Calculated properties

monoclinic HfO2 in P21/c, In on Hf's site next to S on O's site, in its lowest form at each charge; DFT-HSE06 (remark: its two charges lie on unlike sites or axes; not checked against measurements); thermodynamic transition level ε(+3/+1) relative to the valence band maximum at a hydrostatic volumetric strain of -1.5%: 1.786 eV; thermodynamic transition level ε(+3/+1) relative to the valence band maximum at a hydrostatic volumetric strain of +1.5%: 1.892 eV; ε(+3/+1) − E_VBM at -2% biaxial (001) strain: 1.973 eV; ε(+3/+1) − E_VBM at +2% biaxial (001) strain: 1.798 eV; defect level E(+3/+1) − E_v, uniaxially stressed along [100] to -1% strain: 1.870 eV; defect level E(+3/+1) − E_v, uniaxially stressed along [100] to +1% strain: 1.787 eV
4H-SiC, complex of scandium incorporated on the silicon sublattice and chlorine incorporated on the carbon sublattice, lowest-energy structure taken separately for each charge; DFT-HSE06 (remark: not checked against measurements); thermodynamic transition level ε(+1/0) relative to the valence band maximum at a hydrostatic volumetric strain of -1.5%: 2.667 eV; thermodynamic transition level ε(+1/0) relative to the valence band maximum at a hydrostatic volumetric strain of +1.5%: 2.613 eV; ε(+1/0) − E_VBM at -2% biaxial (001) strain: 2.606 eV; ε(+1/0) − E_VBM at +2% biaxial (001) strain: 2.468 eV; thermodynamic transition level (+1/0) relative to the valence band maximum, uniaxial stress along [100] giving -1% strain, energetically preferred orientation: 2.571 eV; thermodynamic transition level (+1/0) relative to the valence band maximum, uniaxial stress along [100] giving +1% strain, energetically preferred orientation: 2.582 eV
zinc blende ZnSe, arsenic incorporated on the selenium sublattice, lowest-energy structure taken separately for each charge; DFT-HSE06 (remark: the spin is unsure; not checked against measurements); thermodynamic transition level ε(+1/0) relative to the valence band maximum at a hydrostatic volumetric strain of -1.5%: 0.225 eV; thermodynamic transition level ε(+1/0) relative to the valence band maximum at a hydrostatic volumetric strain of +1.5%: 0.432 eV; E_v-referenced +1/0 charge-state transition energy at -2% biaxial strain in the (001) plane, most favourable orientation: 0.272 eV; E_v-referenced +1/0 charge-state transition energy at +2% biaxial strain in the (001) plane, most favourable orientation: 0.387 eV; thermodynamic transition level (+1/0) relative to the valence band maximum, uniaxial stress along [110] giving -1% strain, energetically preferred orientation: 0.301 eV; thermodynamic transition level (+1/0) relative to the valence band maximum, uniaxial stress along [110] giving +1% strain, energetically preferred orientation: 0.342 eV
wurtzite AlN, complex of a vacant nitrogen site and sulfur incorporated on the nitrogen sublattice, lowest-energy structure taken separately for each charge; DFT-HSE06 (remark: not checked against measurements); thermodynamic transition level ε(+1/0) relative to the valence band maximum at a hydrostatic volumetric strain of -1.5%: 4.064 eV; thermodynamic transition level ε(+1/0) relative to the valence band maximum at a hydrostatic volumetric strain of +1.5%: 4.012 eV; ε(+1/0) − E_VBM at -2% biaxial (001) strain: 4.209 eV; ε(+1/0) − E_VBM at +2% biaxial (001) strain: 3.818 eV; thermodynamic transition level (+1/0) relative to the valence band maximum, uniaxial stress along [100] giving -1% strain, energetically preferred orientation: 4.065 eV; thermodynamic transition level (+1/0) relative to the valence band maximum, uniaxial stress along [100] giving +1% strain, energetically preferred orientation: 3.985 eV
Hf1 O4 Zr1 in No. 7, complex of strontium incorporated on the hafnium sublattice and lanthanum incorporated on the zirconium sublattice, ordered alloy, lowest-energy configuration for each charge state; DFT-HSE06 (remark: the supercell may bias an open shell's anisotropy; not checked against measurements); thermodynamic transition level ε(0/-1) relative to the valence band maximum at a hydrostatic volumetric strain of -1.5%: 0.800 eV; thermodynamic transition level ε(0/-1) relative to the valence band maximum at a hydrostatic volumetric strain of +1.5%: 0.789 eV; ε(0/-1) − E_VBM at -2% biaxial (001) strain: 0.799 eV; ε(0/-1) − E_VBM at +2% biaxial (001) strain: 0.807 eV; defect level E(0/-1) − E_v, uniaxially stressed along [100] to -1% strain: 0.800 eV; defect level E(0/-1) − E_v, uniaxially stressed along [100] to +1% strain: 0.781 eV